First-principles data

PBEsol gives MgScZr₂ (Pmm2) a D(E) averaged from about 0.4 eV below to about 0.4 eV above EF of 1.118 states/eV per atom.
BEEF-vdW gives Au on the Zn site in Sc₄ZnZr (P4/mmm) (1 out of 4) a D(E) averaged from about 0.4 eV below to about 0.4 eV above EF of 1.426 states/eV per atom.
r2SCAN+SOC gives a neutral H interstitial defect in GaIr₂Ta (P4/mmm) (supercell size: 32 atoms) a D(E) averaged from about 0.4 eV below to about 0.4 eV above EF of 0.356 states/eV per atom.
r2SCAN+rVV10 gives Ta substituting for Ni in NiSi2 (Fm-3m) (1 in 8) a D(E) averaged from about 0.4 eV below to about 0.4 eV above EF of 0.337 states/eV per atom.
optPBE-vdW predicts that Ni₅PdSe₈ (I4̄m2) has a D(E) averaged from about 0.4 eV below to about 0.4 eV above EF of 0.612 states/eV per atom.
HSE06 predicts that Ru on the Mo site in MoN₃TaW (P3) (1 out of 6) has a D(E) averaged from about 0.4 eV below to about 0.4 eV above EF of 0.402 states/eV per atom.
rev-vdW-DF2 predicts that a neutral Ga vacancy in Al₂GaPt₄Y (R3̄m) (supercell size: 32 atoms) has a D(E) averaged from about 0.4 eV below to about 0.4 eV above EF of 0.338 states/eV per atom.
r2SCAN+D3(BJ) predicts that ordered Pt₃Al₀.₅In₀.₅ (Fm3̄m) has a D(E) averaged from about 0.4 eV below to about 0.4 eV above EF of 0.602 states/eV per atom.
rev-vdW-DF2 gives Cd on the Mg site (12-fold site) in Ag₄Mg₈Y (C2/m) (1 out of 16) a D(E) averaged from about 0.4 eV below to about 0.4 eV above EF of 0.494 states/eV per atom.
BLYP predicts that LaIrSbO6 (P312) has a D(E) averaged from about 0.4 eV below to about 0.4 eV above EF of 0.487 states/eV per atom, a spin polarisation near the Fermi level of -41.30 % and a highest spin moment of any atom of 0.593 μ_B.
PBEsol gives Zn on the Au site (site 3 of 3) in Au₄Ca₂Ga₃Sn (C222) (1 out of 12) a D(E) averaged from about 0.4 eV below to about 0.4 eV above EF of 0.404 states/eV per atom.
optB88-vdW predicts that Pt9ZnSn2 (P4/mmm) has a D(E) averaged from about 0.4 eV below to about 0.4 eV above EF of 0.545 states/eV per atom.